We ran optB88-vdW//r2SCAN+rVV10 on the reaction Ru(cymene)(chd·H)* + H2 → RuH(cymene)* + chd·H2 on methylated amorphous SiO2 (a model of SiOCH), with 2.8 Si-CH3 and 1.4 OH per nm², carrying the product of O-H* + Ru(cymene)(chd) → O-Ru(cymene)(chd·H)* (1.45 nm² cell) (remark: not checked against measurements; one patch of a glass that a learned potential made; the slab may have a lower form) and found that its E(adsorbed products) − E(separated reactants) is -0.04 eV, its ΔE_rxn (separated reactants → separated products) is 0.55 eV and its gaseous product desorption energy is 0.59 eV.
When P at the Σ5 (001) twist grain boundary in bcc Mo (one segregated atom for every 0.99 nm² of boundary) is calculated with r2SCAN meta-GGA (remark: not checked against measurements), the FS segregation energy with the solute staying at the site exposed by cleavage, substitutional site in bulk Mo as zero (negative = bound) is -2.79 eV.
When the aqueous cleavage of the Si-O bond of SiF3-OSi(OSiH3)3 (a cluster model of SiO2) by OH⁻ (3 further explicit waters, etchant at 1 mol/L, associative path) is calculated with PBE0-D3(BJ)/SMD//B3LYP-D4 (remark: this method missed its lab check), the Gibbs free energy of the reactant complex relative to the separated reactants at 25 °C is 33.5 kJ/mol, the Gibbs energy change from the separated reactants to the first intermediate (adduct) at 25 °C is -78.4 kJ/mol, the ΔG_TS2 relative to the free reactants (Si-O bond forming, T = 25 °C) is -45.5 kJ/mol, the G(INT2, adduct) − G(separated reactants) at 25 °C is -51.7 kJ/mol, the G(TS3) − G(separated reactants) at 25 °C for Si–O bond breaking with 3 H transfers is -9.7 kJ/mol and the Gibbs free energy of the product complex relative to the separated reactants at 25 °C is -64.5 kJ/mol.
We ran harmonic transition-state theory on r2SCAN+rVV10//rev-vdW-DF2 on Al* + TiCl4* → AlCl* + TiCl3* on Al-terminated Al3Ti(110) (remark: the same calculation in rev-vdW-DF2 missed its lab check on barriers) and found that its log10 of the forward rate constant in site⁻¹ s⁻¹ at 200 °C and unit coverages is 5.1, its log10 of the forward rate constant in site⁻¹ s⁻¹ at 300 °C and unit coverages is 6.5 and its log10 of the forward rate constant in site⁻¹ s⁻¹ at 400 °C and unit coverages is 7.5.
We ran r2SCAN+rVV10 on polar orthorhombic (Pca2_1) ZrO2, Al on 12.5% of cation sites, Ti on 6.25% of cation sites, compensating O vacancies on 3.12% of O sites (zero stress, one Zr26Al4Ti2O62 special quasirandom structure (SQS)) and found that its average AIM (Bader) charge of Al is 2.59 e, its average AIM (Bader) charge of Zr is 2.68 e, its average AIM (Bader) charge of Ti is 2.34 e and its average AIM (Bader) charge of O is -1.37 e.
When an isolated pair of neutral Sc and As atoms (lowest electronic state found, relative to the separate atoms) is calculated with scalar-relativistic CCSD(T) (remark: not checked against measurements), the interaction potential at an internuclear distance of 0.6 Å is 678.5 eV, the interaction potential at an internuclear distance of 0.7 Å is 410.9 eV, the interaction potential at an internuclear distance of 0.8 Å is 263.5 eV, the interaction potential at an internuclear distance of 0.9 Å is 171.9 eV, the interaction potential at an internuclear distance of 1 Å is 112.0 eV and the interaction potential at an internuclear distance of 1.1 Å is 72.83 eV.
When the etch step (*Ge)(*GeH)2GeH + HCl(g) → (*Ge)(*GeH)2GeCl + H2(g) (HCl replacing H) on Ge(110), with one H on each top Ge atom (1.36 nm² cell) is calculated with transition-state theory on r2SCAN+rVV10 (remark: this method missed its lab check on barriers), the log10 of the reaction rate per free site in s⁻¹ from the gas phase at 1 Torr and 25 °C is -16.2, the log10 of the reaction rate per free site in s⁻¹ from the gas phase at 1 Torr and 250 °C is -7.8, the log10 of the reaction rate per free site in s⁻¹ from the gas phase at 1 Torr and 600 °C is -3.2 and the base-10 logarithm of the first-order rate constant in s⁻¹ for reaction of the adsorbed reactant at 25 °C is -9.5.
When a substitutional Cr impurity at the La site (CrLa) in hexagonal lanthanum(III) oxide (lowest formation energy configuration for each q) is calculated with r2SCAN meta-GGA (remark: not checked against measurements), the (0/+) donor level above the valence band is 2.46 eV, the pressure coefficient of ε(+1/0) − EV is -17 meV/GPa and the pressure coefficient of EC − ε(+1/0) is 19 meV/GPa.
When polar o-HfO2 with 6.25% of the cations replaced by Ti ((001) film, +2% biaxial strain, Hf30Ti2O64 SQS cell, single domain, axis 1 = long axis, axis 3 ∥ P (fluorite reference)) is calculated with r2SCAN+rVV10 (remark: not checked against measurements), the d33,f along the film normal is -6.15 pm/V.
When amorphous indium gallium zinc oxide (In:Ga:Zn = 1:4:1 in atomic ratio) with interstitial oxygen (at a site where it rests at charge 0 as a peroxide ion, with O bonded to Ga at 1.89 Å, In at 2.11 Å, and O bonded to Ga at 1.94 Å, Zn at 2.10 Å, Fermi level at the conduction band minimum, against ½O2) is calculated with HSE06 (relaxed in HSE06) (remark: a learned potential made the glass; not checked against measurements, and a related check on crystals missed; one site in one model), the formation energy in charge state 0 is 1.08 eV, the formation energy in charge state -1 is -0.14 eV and the formation energy in charge state -2 is -1.61 eV.
When an isolated neutral Cu–I atom pair (lowest electronic state obtained, classical binary collision, repulsive part of the potential only, energy in the centre-of-mass frame) is calculated with scalar-relativistic LDA (remark: not checked against measurements), the momentum-transfer cross section at 100 eV is 4.27 Å², the momentum-transfer cross section at 300 eV is 2.79 Å², the momentum-transfer cross section at 1000 eV is 1.57 Å² and the momentum-transfer cross section at 3000 eV is 0.830 Å².
When a substitutional Co impurity at the Sc site (CoSc) in scandium trialuminide (Al3Sc) (Pm-3m, cubic) (rich limits from the elemental reference phases or the onset of spontaneous vacancy formation, neglecting secondary compound phases) is calculated with PBEsol on r2SCAN geometries (remark: not checked against measurements), the defect formation energy of dissolved Co, Al-rich chemical potentials, bulk Co reference is 0.36 eV and the defect formation energy of dissolved Co, Sc-rich chemical potentials, bulk Co reference is 2.25 eV.